formula  symmetry  system  functional  remark  result
alpha-quartz SiO2  -  Mg replacing Si complexed with S replacing O (MgSi–SO), charge -1, spin 1/2, about C1 symmetry, nucleus: O with 2 Si at 1.61 Å, 3.45 Å from the atom with the most spin  DD-PBE0 on HSE06 geometries  -  isotropic ¹⁷O hyperfine coupling a -2.39 MHz; axial ¹⁷O hyperfine coupling b (A∥ = a + 2b) -0.73 MHz; quadrupole coupling eQVzz/h of ¹⁷O -5.53 MHz; net spin on the atom (in its Voronoi cell) 0.006 electrons
monoclinic ZrO2  -  N replacing O complexed with N replacing O (NO–NO), charge +3, spin 1/2, on the O site with 3 Zr at a mean 2.09 Å and the O site with 3 Zr at a mean 2.09 Å, about C1 symmetry, nucleus: O with 4 Zr at 2.10 to 2.39 Å, 2.72 Å from the atom with the most spin  PBEsol on HSE06 geometries  -  isotropic ¹⁷O hyperfine coupling a -3.43 MHz; axial ¹⁷O hyperfine coupling b (A∥ = a + 2b) -1.60 MHz; quadrupole coupling eQVzz/h of ¹⁷O 0.62 MHz; net spin on the atom (in its Voronoi cell) 0.011 electrons
ordered Hf0.5Zr0.5O2  #7  Al replacing Hf complexed with N replacing O (AlHf–NO), polar orthorhombic phase, Hf and Zr in alternate (001) planes, charge -1, spin 1/2, on the O site with 2 Hf and 1 Zr at a mean 2.11 Å, about C1 symmetry, nucleus: O with 1 Al at 1.99 Å, 1 Hf at 2.01 Å and 1 Zr at 2.14 Å, 2.64 Å from the atom with the most spin  PBEsol on HSE06 geometries  this charge is never the stable one  isotropic ¹⁷O hyperfine coupling a -7.04 MHz; axial ¹⁷O hyperfine coupling b (A∥ = a + 2b) -6.12 MHz; net spin on the atom (in its Voronoi cell) 0.037 electrons
m-HfO2  -  Ca replacing Hf complexed with W replacing Hf (CaHf–WHf), charge -2, spin 1, about C1 symmetry, nucleus: O with 2 Hf at 2.04 to 2.09 Å and 1 W at 2.07 Å, 2.07 Å from the atom with the most spin  HSE06  -  isotropic ¹⁷O hyperfine coupling a 2.59 MHz; axial ¹⁷O hyperfine coupling b (A∥ = a + 2b) -2.62 MHz; quadrupole coupling eQVzz/h of ¹⁷O -2.91 MHz; field-gradient asymmetry η 0.45; net spin on the atom (in its Voronoi cell) 0.078 electrons; net s spin on the atom (in its PAW sphere) -0.001 electrons